First-principles data

hafnon (HfO$_4$Si), lanthanum atom occupying a hafnium lattice site paired with hydrogen at an interstitial site, Q = +2, S = 1, ~C1 by r2SCAN on HSE06 geometries (remark: the defect's images may have set the spin's place) -> integrated spin density summed over all H sites 0.00 electrons, integrated spin density summed over all Hf sites -0.04 electrons, integrated spin density summed over all La sites 0.01 electrons, integrated spin density summed over all O sites 2.05 electrons, integrated spin density summed over all Si sites -0.03 electrons
rutile O$_2$Sn [P4$_2$/mnm, #136], indium atom occupying a tin lattice site paired with hydrogen at an interstitial site, spin-1/2 center with charge +1 and roughly C1 symmetry by r2SCAN on HSE06 geometries -> integrated spin density summed over all H sites 0.00 electrons, integrated spin density summed over all In sites -0.01 electrons, integrated spin density summed over all O sites 1.03 electrons, integrated spin density summed over all Sn sites -0.03 electrons
baddeleyite-type HfO$_2$, indium atom occupying a hafnium lattice site paired with hydrogen at an interstitial site, spin-1/2 center with charge -1 and roughly C1 symmetry by DD-PBE0 on HSE06 geometries (remark: this charge is never the stable one) -> integrated spin density summed over all H sites 0.01 electrons, integrated spin density summed over all Hf sites 0.63 electrons, integrated spin density summed over all In sites 0.00 electrons, integrated spin density summed over all O sites 0.36 electrons
zircon-type O$_4$SiZr, vacancy on the oxygen sublattice paired with hydrogen at an interstitial site, q = 0, S = 1/2, approximate Cs symmetry by hybrid DFT (HSE06) (remark: this charge is never the stable one) -> integrated spin density summed over all H sites 0.14 electrons, integrated spin density summed over all O sites 0.17 electrons, integrated spin density summed over all Si sites 0.05 electrons, integrated spin density summed over all Zr sites 0.63 electrons
cubic Y2O3 [Ia-3], interstitial H next to interstitial H, charge +1, spin 1/2, about C1 symmetry by DD-PBE0 on HSE06 geometries (remark: this charge is never the stable one) -> integrated spin density summed over all H sites 0.61 electrons, integrated spin density summed over all O sites 0.39 electrons, integrated spin density summed over all Y sites 0.00 electrons